Simulation summary

gaseous ZnH(SH), name: hydrido(sulfanyl)zinc / binary-encounter-Bethe (BEB) theory on G0W0 levels//ωB97X-D3(BJ) (remark: not checked against measurements) / Maxwell-averaged electron ionisation rate coefficient ⟨σv⟩ at Te = 2 eV: 2.8e-16 m³/s / Maxwell-averaged electron ionisation rate coefficient ⟨σv⟩ at Te = 3 eV: 2.2e-15 m³/s / Maxwell-averaged electron ionisation rate coefficient ⟨σv⟩ at Te = 5 eV: 1.3e-14 m³/s / Maxwell-averaged electron ionisation rate coefficient ⟨σv⟩ at Te = 10 eV: 6e-14 m³/s
otherwise hydrogen-covered silicon (110) face, band of the rock of GeH3 bonded to Ge (4 modes per cell) at the reacting site after the step Ge2H6(g) → GeH3* + GeH3* (at two bonded surface atoms (bare Ge and bare Ge)), computational cell 1.3 nm² in area / rev-vdW-DF2 (remark: the product may have lower forms) / mean harmonic wavenumber weighted by IR intensity: 451 cm^-1
baddeleyite-type hafnia, indium–tantalum defect pair (In_Hf–Ta_Hf), charge +1, spin 1/2, about C1 symmetry, nucleus: In with 7 O at 2.11 to 2.37 Å, part of the defect, 2.2 Å from the atom with the most spin / r2SCAN on HSE06 geometries / ¹¹⁵In nuclear quadrupole coupling constant: 98.1 MHz / spin density integrated over the atom's Voronoi cell: -0.004 electrons
N replacing O, plus added H, near the interface of an amorphous Al2O3 layer on amorphous InGaZnO4, 6.6 angstroms inside the InGaZnO4 (amorphous) from interface 2 / TASK (remark: one site in one model; a metastable level in HSE06; the glass itself may hold the carrier; the passivant doesn't stay bonded at the defect; includes a wider rearrangement of the stack; the same calculation in HSE06 missed its lab check) / +1/0 trap level above the valence band edge of amorphous InGaZnO4: 0.08 eV
titanium at the symmetric [-111] tilt boundary Σ7 (321) of fcc iridium, substitutional at Ir site, 3.62 solute atoms/nm² / LAK + Landauer transport (remark: the same calculation in r2SCAN missed its lab check on pure metals' clean boundaries; the solute hardly binds there; the solute's site lies off the boundary plane; may not be converged) / segregation-induced change in GB specific resistance: 0.112 fΩ m² / specific resistance: 0.929 fΩ m² / mean reflection coefficient for electrons: 64.7 % / area-normalized Landauer conductance: 0.6968 ×10¹⁵ S/m²
O/Rh(111) with 5.4 O atoms nm⁻² adsorbed on the originally clean surface, removal of one surface atom as Rh(g), periodic surface cell, 0.75 nm² in area / rev-vdW-DF2//r2SCAN+rVV10 (remark: not checked against measurements; an upper bound; r2SCAN+rVV10's magnetism here may be an artefact) / energy of removal at the most favourable site found, using surface ligands where any are needed: 7.24 eV
bare Au(111), Mo atom (in ClMoO2; bonded to 2 O and Cl, and to 3 Au of the surface) of the adsorbed product of the step MoO2Cl2 → MoO2Cl* + Cl*, coverage 0.86 per nm² / RPBE ΔSCF on r2SCAN+rVV10 geometries (remark: not checked against measurements; the real surface's full reconstruction is left out; the product may have lower forms; less sure for a transition metal in a compound) / vacuum-referenced Mo 3d5/2 binding-energy shift (work function of the adsorbate-free surface added) vs. gas-phase MoO2Cl2 (Mo bonded to 2 O and 2 Cl): -4.42 eV
amorphous Al2O3 capped with amorphous HfO2, Al atom (bonded to 5 O at 1.80 to 2.00 Å; 2.6 Å from the defect's centre; 3.3 Å into the amorphous Al2O3 from the interface) at an O vacancy (charge +2; 3.1 Å into the amorphous Al2O3 from the interface) in a stack / HSE06 ΔSCF (remark: atoms' shifts narrowly missed their lab check; one small model of the interface; atoms move off their sites; the defect has rebonded away from its first site; the frozen core made Al's shifts 12% off in test molecules) / aluminum 2p binding energy minus its average over the interior of the amorphous Al2O3 lacking the defect: 1.19 eV